Simulation summary

| Crystal | Symmetry | Case | Functional | Remark | Result | lab value |
|---|---|---|---|---|---|---|
| D022 tantalum trialuminide | - | - | WC | - | density of states N(E) averaged over approximately E_F ± 0.2 eV 0.170 states/eV per atom; average Fermi velocity 3.242 10⁵ m/s | - |
| lithium iron dioxide (LiFeO2) | I41/amd | - | WC | - | density of states N(E) averaged over approximately E_F ± 0.2 eV 0.659 states/eV per atom; spin polarization ratio near the Fermi energy -50.84 %; largest atomic spin magnetic moment 2.543 μB | ordered moment 4.5 μB (tetragonal, for Fe, 77 K) |
| vanadium titanium silicide VTiSi4 | F222 | (001) plane strained biaxially by +3% | r2SCAN | - | density of states N(E) averaged over approximately E_F ± 0.2 eV 0.327 states/eV per atom; E_strained − E_unstrained 24.11 meV/atom; average in-plane stress (tensile positive) 9.044 GPa | - |
| hafnium titanium germanide HfTiGe | P4/nmm | (110) biaxial strain, ε_∥ = +3%, ε_⊥ = 0 | r2SCAN | - | density of states N(E) averaged over approximately E_F ± 0.2 eV 0.780 states/eV per atom; E_strained − E_unstrained 32.49 meV/atom; average in-plane stress (tensile positive) 9.368 GPa | - |
| intermetallic Ta4NbGa3 | I4/mmm | - | SG4 | - | density of states N(E) averaged over approximately E_F ± 0.2 eV 0.484 states/eV per atom | - |
| intermetallic BaRh2Sn | P63/mmc | (10-10) plane strained biaxially by -2% | PBEsol | - | density of states N(E) averaged over approximately E_F ± 0.2 eV 0.643 states/eV per atom; E_strained − E_unstrained 7.034 meV/atom; average in-plane stress (tensile positive) -2.426 GPa | - |
| intermetallic TiCo4Pt | F-43m | (111) biaxial strain, ε_∥ = -1.5%, ε_⊥ = 0 | HSE06 | - | density of states N(E) averaged over approximately E_F ± 0.2 eV 0.387 states/eV per atom; spin polarization ratio near the Fermi energy 15.34 %; largest atomic spin magnetic moment 2.055 μB | - |
| intermetallic Ni2Mn | P-3m1 | - | HISS | not the ground state | density of states N(E) averaged over approximately E_F ± 0.2 eV 0.305 states/eV per atom; spin polarization ratio near the Fermi energy -39.55 %; largest atomic spin magnetic moment 4.032 μB | - |
| TaW5Cr | Fmm2 | - | HSE06 | - | density of states N(E) averaged over approximately E_F ± 0.2 eV 0.350 states/eV per atom | - |
| cadmium tin oxide Cd4SnO5 | R3m | at 8 gigapascals | SOGGA | - | density of states N(E) averaged over approximately E_F ± 0.2 eV 0.115 states/eV per atom | - |
| intermetallic Cu7Cd | Fm-3m | at 20 gigapascals | PBEsol | - | density of states N(E) averaged over approximately E_F ± 0.2 eV 0.291 states/eV per atom | - |
| intermetallic Ca2Pd6Ga | C2/m | +2% [100] uniaxial strain | MGGAC | - | density of states N(E) averaged over approximately E_F ± 0.2 eV 0.310 states/eV per atom | - |
| BaRh3Sn2 | P6/mmm | - | HSE12+SOC | - | density of states N(E) averaged over approximately E_F ± 0.2 eV 0.229 states/eV per atom | - |
| AgCu | P21/m | +1.5% uniaxial strain along [001] | TM | - | density of states N(E) averaged over approximately E_F ± 0.2 eV 0.309 states/eV per atom | - |
| Sc6PtTe2 | P-62m | - | HSE06 | - | density of states N(E) averaged over approximately E_F ± 0.2 eV 0.844 states/eV per atom | - |
| Bi2Sb2O3 | R-3m | - | r²SCAN+D3(BJ) | - | density of states N(E) averaged over approximately E_F ± 0.2 eV 0.127 states/eV per atom | - |